Q: What does mTASK give for Al1 Ga1 N2 (space group I-42d)?
A: The computed VBM–CBM gap is 4.19 eV.

Q: What does r2SCAN give for Cd1 O6 Ti1 W1 (space group P312)?
A: The heat of formation is -2.45 eV atom⁻¹.